## Ti3SnO7 in P-1
DFT (r2SCAN) results
K0: 142 GPa

## TlIn3S3 in Pnnm
DFT (r2SCAN) results
theoretical density: 5.78 g/cm³
signed distance to the hull of all other phases (positive above): -22 meV atom⁻¹
E_coh: 3.23 eV per atom

## GaGeP in P3m1
Slack's formula on r2SCAN's elastic constants results
Slack-model lattice thermal conductivity κL at 300 K: 21.3 W/mK

## cubic spinel Zn2GeO4
hybrid DFT (HSE06) results
calculated bandgap energy: 3.5 eV
lab value: Zn2GeO4 (R-3): band gap = 4.68 eV